Computed values

Q: What does GGA-PBE give for ZrNb₃N₄ (Pm-3m, no. 221)?
A: The density of states within about 0.4 eV of the Fermi level is 0.483 states/eV per atom.

Task: estimate the GGA-PBEsol result for a silver-for-cadmium substitution (Ag_Cd) in CdHgSTe (R3m, no. 160) (substitution level 1/7) (remark: doubtful).
Answer: net spin moment of the cell 0.187 μB and largest spin moment on one atom 0.018 μB

Task: estimate the GGA-PBEsol result for a (11-20) film of LaGa₂ (approximately 8 Å thick, with Cu on the outermost Ga sites).
Answer: mean distance to the nearest neighbour 2.625 Å, height between the outermost atoms 6.109 Å and distance from a replaced site to the nearest atom of the rest of the film 2.380 Å

Q: What does GGA-PBEsol give for the (100) surface plane of InGaAlSb₃ (Imm2, no. 44) (slab thickness = 8.9 Å)?
A: The electron affinity is 4.02 eV.

Task: estimate the SevenNet-l3i5+D3(BJ) (machine-learned potential) result for a sheet of Zn₂PI (R3m, no. 160) (1-layer slab).
Answer: formation energy -0.31 eV/atom

Task: estimate the GGA-PBEsol result for the (0001) surface of rhombohedral Bi (R-3m) (15.5 Å film).
Answer: surface energy 0.29 J/m2
When Bi (phase not stated) is measured, the mean surface energy is 0.5 J/m² (513 K).

Q: What does GGA-PBEsol give for a (111) film of Ag₃In (approximately 10 Å thick, with Li on the outermost Ag sites)?
A: The density of states within about 0.2 eV of the Fermi level is 0.588 states/eV per atom.

Task: estimate the r²SCAN result for the (100) surface plane of Mg₅ZnO₆ (C2/m, no. 12) (slab thickness = 6.3 Å).
Answer: surface energy 1.08 J/m2

Q: What does LDA give for a sheet of W₂SeTe₃ (remark: doubtful)?
A: The ionization potential is 4.69 eV.

Task: estimate the PET-OMat-S+D3(BJ) (machine-learned potential) result for the (110) surface plane of zincblende zinc monoxide (slab thickness = 6.5 Å).
Answer: surface energy 1.21 J/m2

Task: estimate the GFN1-xTB (tight binding) result for GeSi₇ (P1, no. 1).
Answer: theoretical widest gap near the Fermi level 0.425 eV and theoretical gap between filled and empty levels 0.425 eV

Task: estimate the LDA result for the (10-10) surface plane of wurtzite magnesium monosulfide (P6₃mc, no. 186) (slab thickness = 3.5 Å).
Answer: electron affinity 3.07 eV

Q: What does GGA-PBE give for a neutral vacancy on the hafnium sublattice (V_Hf) in HfZrCN (P3m1, no. 156) (36-site supercell, all Δμ = 0 relative to the elemental phases) (remark: doubtful: it includes the strain energy of another functional's geometry)?
A: The formation energy is 6.30 eV.

Q: What does GGA-PBEsol give for the (010) surface plane of SnSi₂ (Imm2, no. 44) (18.4-Å-thick slab passivated with hydrogen)?
A: The ionization potential is 4.38 eV.

Task: estimate the GGA-PBE result for a neutral vacancy on the nitrogen sublattice (V_N) (site 1 of 4) in In₃AlN₄ (Pm, no. 6) (32-site supercell).
Answer: mean outward shift of the defect site's first shell of neighbours 0.127 Å and largest shift of a host atom 0.416 Å

Q: What does r2SCAN+D3(BJ) give for the (11-20) surface of Li2AuAlAs2 (R3m) (8.5 Å film) (remark: doubtful: it includes the strain energy of another functional's geometry)?
A: The surface energy is 0.54 J/m2.

Task: estimate the GGA-PBE result for a lead-for-lutetium substitution (Pb_Lu) in A-type lutetium sesquioxide (P-3m1, no. 164) (doped at 1 in 12, biaxially strained by -1.5% in the (0001) plane).
Answer: largest spin moment on one atom 0.223 μB

Q: What does LDA give for an antimony-for-lead substitution (Sb_Pb) (next to 6 S) in Pb₃S₂Se (P-3m1, no. 164) (substitution level 1/12)?
A: The theoretical gap between filled and empty levels is 0.000 eV.

Q: What does GGA-PBE give for AuCuSn₂ (P-3m1, no. 164)?
A: The bulk modulus is 76 GPa.

Q: What does SevenNet-0 (machine-learned potential) give for neutral niobium on the tantalum site (Nb_Ta) in TaNbN₂ (P-6m2, no. 187) (36-site supercell, all Δμ = 0 relative to the elemental phases)?
A: The formation energy is 0.04 eV.

Task: estimate the MS2 result for Si₂GeC (P-4m2, no. 115).
Answer: density of states within about 0.4 eV of the Fermi level 0.123 states/eV per atom

Q: What does PET-OMAD-S (machine-learned potential) give for Li₂CdSnGe₂ (R3m, no. 160) (remark: without LO-TO splitting)?
A: The highest zone-center phonon is 322 cm-1.

Q: What does GGA-PBE give for the (11-20) surface plane of CdZnO₂ (R3m, no. 160) (slab thickness = 5.1 Å)?
A: The electron affinity is 4.59 eV.

Task: estimate the GGA-PBEsol result for Mn₂FeNi (P4/mmm, no. 123).
Answer: formation energy 0.09 eV/atom

Task: estimate the vdW-DF result for a sheet of WMoTe₄ (Pmma, no. 51) (layer count 3).
Answer: electron effective mass 0.45 m_e

Task: estimate the GGA-PBE result for a rhodium-for-iridium substitution (Rh_Ir) in TiIrO₄ (Cmmm, no. 65) (substitution level 1/4).
Answer: density of states within about 0.4 eV of the Fermi level 0.360 states/eV per atom

Task: estimate the GGA-PBEsol result for the (0001) surface plane of β-tritin tetranitride (P6₃/m, no. 176) (slab thickness = 3.4 Å).
Answer: theoretical band gap 1.24 eV
When bulk Sn3N4 (γ, spinel, Fd-3m) is measured, the band gap is 1.55 eV.

Task: estimate the LDA result for neutral sulfur on the phosphorus site (S_P) (site 2 of 2) in ferroelectric SnPS₃ (40-site supercell, all Δμ = 0 relative to the elemental phases) (remark: doubtful: it includes the strain energy of another functional's geometry).
Answer: formation energy 2.45 eV

Task: estimate the GGA-PBE result for the (010) surface of LiTaO3 (Cmcm) (11.3 Å film).
Answer: theoretical band gap 0.00 eV
When bulk LiTaO3 (R3c) is measured, the band gap is 4.7 eV.

Q: What does LDA give for a neutral vacancy on the selenium sublattice (V_Se) in Zn₂SSe (P-4m2, no. 115) (32-site supercell, all Δμ = 0 relative to the elemental phases) (remark: doubtful: it includes the strain energy of another functional's geometry)?
A: The formation energy is 3.80 eV.

Task: estimate the r²SCAN result for the (010) surface of VW2Si6 (Immm) (7.8 Å film).
Answer: density of states within about 0.2 eV of the Fermi level 0.697 states/eV per atom

Task: estimate the GGA-PBE result for a neutral Se vacancy in a sheet of GeSSe (36-atom cell, from the pure elements) (remark: doubtful).
Answer: formation energy -0.20 eV